Simulation summary

r2SCAN+U run on SrMn2O3 [Immm] finished: magnetic moment per atom = 0.00 Bohr magnetons per atom
r2SCANh run on SrMg2Si2 [I4/mmm] finished: magnetic moment per atom = 0.00 Bohr magnetons per atom
r2SCAN+U run on scheelite-type BaWO4 [I41/a] finished: magnetic moment per atom = 0.00 Bohr magnetons per atom
r2SCAN+U run on VO (vanadium monoxide) [Pmmn] finished: magnetic moment per atom = 0.00 Bohr magnetons per atom
r2SCAN run on Ta4RuC4 [I4/m] finished: magnetic moment per atom = 0.00 Bohr magnetons per atom
B3LYP run on In3TaSe4 [I-43m] finished: magnetic moment per atom = 0.00 Bohr magnetons per atom
r2SCAN run on LiInS2 (lithium thioindate) [Fd-3m] finished: magnetic moment per atom = 0.00 Bohr magnetons per atom
r2SCAN run on SnGe2O6 [P321] finished: magnetic moment per atom = 0.00 Bohr magnetons per atom
r2SCAN run on TlSbO2 [Pbcm] finished: magnetic moment per atom = 0.00 Bohr magnetons per atom
HSE06+D3 run on BaMgHgSb2 [Pnma] finished: magnetic moment per atom = 0.00 Bohr magnetons per atom
r2SCAN run on Ni3H4 [Pm-3m] finished: magnetic moment per atom = 0.00 Bohr magnetons per atom
r2SCAN+rVV10 run on Bi5Pd2Ge3Sb5O30 [C2] finished: magnetic moment per atom = 0.00 Bohr magnetons per atom
HSEsol run on Rb4LiSn8TeBr19 [P1] finished: magnetic moment per atom = 0.00 Bohr magnetons per atom
r2SCAN run on Y2PtB3C3Bi [R3] finished: magnetic moment per atom = 0.00 Bohr magnetons per atom
r2SCAN run on LuVSe2 [R-3m] finished: magnetic moment per atom = 0.61 Bohr magnetons per atom
r2SCAN+rVV10 run on K8Hf4(O2)F22 [P-1] finished: magnetic moment per atom = 0.00 Bohr magnetons per atom
HSE06 run on Cs3CuSiPoTe3 [P212121] finished: magnetic moment per atom = 0.00 Bohr magnetons per atom
r2SCAN+rVV10 run on Al4SbAs3 [P-43m] finished: magnetic moment per atom = 0.00 Bohr magnetons per atom
r2SCAN+rVV10 run on Sn6Ge7Te10S3 [R3] finished: magnetic moment per atom = 0.00 Bohr magnetons per atom
r2SCAN+rVV10 run on NbSiTe [P4/nmm] finished: magnetic moment per atom = 0.00 Bohr magnetons per atom
HSE06 run on Al2SiSe [I-42d] finished: magnetic moment per atom = 0.00 Bohr magnetons per atom
r2SCAN run on TaO2F [P3121] finished: magnetic moment per atom = 0.00 Bohr magnetons per atom
revTPSS run on Mo2CuAl5 [P-4m2] finished: magnetic moment per atom = 0.00 Bohr magnetons per atom
HSE06 run on Cs28HgZn7P14 [R-3] finished: magnetic moment per atom = 0.00 Bohr magnetons per atom
r2SCAN+rVV10 run on Ba3ThTl2Pb6 [P-3m1] finished: magnetic moment per atom = 0.00 Bohr magnetons per atom
r2SCAN run on Sr3Hg3Sb4 [I-43d] finished: magnetic moment per atom = 0.00 Bohr magnetons per atom
r2SCAN run on Ti10Ge5Si [I422] finished: magnetic moment per atom = 0.00 Bohr magnetons per atom
r2SCAN run on dolomite-type SrSn(BO3)2 finished: magnetic moment per atom = 0.00 Bohr magnetons per atom
r2SCAN run on TaBO4 [I41/a] finished: magnetic moment per atom = 0.00 Bohr magnetons per atom
HSE06 run on spinel HgAl2S4 finished: magnetic moment per atom = 0.00 Bohr magnetons per atom
r2SCAN run on NaMg4V3O12 [I-42d] finished: magnetic moment per atom = 0.00 Bohr magnetons per atom
r2SCAN run on InGaSe5 [Cc] finished: magnetic moment per atom = 0.00 Bohr magnetons per atom